Calculated properties

Si (Fd-3m, #227), interstitial fluorine atom at a 30° Shockley partial dislocation, Burgers vector 1/6⟨112⟩, line along ⟨110⟩, glide plane (111), core structure: glide set, with its core atoms paired along the line, one defect per 15.4 Å of line by r2SCAN (remark: this method missed its lab check) => dislocation binding energy for a Fermi level 0.14 eV above the valence band maximum, positive if attractive 0.77 eV, dislocation binding energy for a Fermi level 0.73 eV above the valence band maximum, positive if attractive 1.36 eV
Al (Fm-3m), interstitial H at the 1/2⟨110⟩ edge dislocation, Burgers vector 1/2⟨110⟩, line along ⟨112⟩, glide plane (111), one defect per 9.8 Å of line by r2SCAN on PBEsol geometries (remark: this method missed its lab check; may be wrong, to judge by measurements) => defect–dislocation interaction energy, with attraction counted as positive 0.18 eV